{"compound": "(101) surface of α-cristobalite SiO2 with a single-silanol density of 4.9 nm⁻²", "system": "etch step (*O)2SiF2 + HBr(g) → (*O)SiBrF2 + *OH (HBr breaking the Si-O back bond; once the site has reacted with 1 HF), computational cell spanning 1.63 nm² in the surface plane", "method": "HSE06-D3(BJ)//r2SCAN+rVV10", "remark": "not checked against measurements", "initial-state adsorption energy Ead (negative for binding) [eV]": -0.46, "ΔE_rxn from isolated reactants to product [eV]": 0.24, "net energy change from non-interacting reactants to product at the preferred site among those tested [eV]": 0.03}
{"compound": "bare amorphous HfO2", "system": "etch step *HfF3 + HF(g) → *HfF3-F + H (on 1 O) (HF splitting its H-F bond; once the site has reacted with 3 HF), 1.19 nm² cell", "method": "ωB97M-V//r2SCAN+rVV10", "remark": "not checked against measurements; one patch of a glass that a learned potential made", "binding energy of the reactant on the surface before reaction (negative if bound) [eV]": -1.25}
{"compound": "otherwise H-covered Si(001)-2×1", "system": "reaction SiHCl(g) → SiHCl* (addition to dangling bonds; the Si atom bridges the two sites) at the two atoms of one dimer (bare Ge and bare Ge), 2.36 nm² cell", "method": "RPBE//r2SCAN+rVV10", "remark": "not checked against measurements; one of the step's bonds has already formed", "pre-reaction adsorption energy, negative when bound [eV]": -1.18}
{"compound": "Si(100)-(2×1), with one I on each dimer atom", "system": "etch step (*Si)2(*SiI)SiI + I2(g) → (*Si)2SiI2 + *SiI2 (I2 breaking the Si-Si dimer bond), 1.18 nm² cell", "method": "HSE06-D3(BJ)//r2SCAN+rVV10", "remark": "not checked against measurements; includes the strain of a crowded layer", "binding energy of the reactant on the surface before reaction (negative if bound) [eV]": -0.45}
{"compound": "Ge(100)-(2×1), with one H on each dimer atom", "system": "reaction Ge-H* + MoO2Cl2 → Ge-MoO2Cl* + HCl (ligand exchange on a hydrogen-ended surface), 1.28 nm² cell", "method": "RPBE//r2SCAN+rVV10", "remark": "not checked against measurements", "pre-reaction adsorption energy, negative when bound [eV]": 0.39, "reaction energy ΔE, separated reactants → separated products [eV]": 0.84, "reaction energy from separated reactants to adsorbed products, before desorption [eV]": 1.03, "desorption energy of the gas-phase product [eV]": -0.19}
{"compound": "H-covered 4H-SiC(0001)", "system": "reaction CH4(g) + H* → CH3* + H2(g) (exchange with a surface group; the two bonds swap partners) at a surface Si atom, cell cross-section 0.98 nm² parallel to the surface", "method": "r2SCAN+rVV10", "remark": "not checked against measurements", "pre-reaction adsorption energy, negative when bound [eV]": -0.08, "reaction energy ΔE, separated reactants → separated products [eV]": 0.18, "reaction energy from separated reactants to adsorbed products, before desorption [eV]": 0.15, "desorption energy of the gas-phase product [eV]": 0.03}
{"compound": "β-Si3N4(0001), surface coverage 6.0 NH2 nm⁻² and 6.0 NH nm⁻²", "system": "reaction N-H* + Mo(NtBu)2(NMe2)2 → N-Mo(NtBu)2(NMe2)* + HNMe2 (first ligand exchange), cell cross-section 1.50 nm² parallel to the surface", "method": "rev-vdW-DF2//r2SCAN+rVV10", "remark": "not checked against measurements", "pre-reaction adsorption energy, negative when bound [eV]": -0.65, "reaction energy ΔE, separated reactants → separated products [eV]": -0.52, "reaction energy from separated reactants to adsorbed products, before desorption [eV]": -0.26}
{"compound": "hydroxylated monoclinic-phase ZrO2 (-111), bridging OH site density 4.5 per nm²", "system": "reaction O-H* + HfCl4 → O-HfCl3* + HCl (first ligand exchange), cell cross-section 1.33 nm² parallel to the surface", "method": "ωB97M-V//r2SCAN+rVV10", "remark": "not checked against measurements; a more strongly bound state lies off this path", "pre-reaction adsorption energy, negative when bound [eV]": -3.40}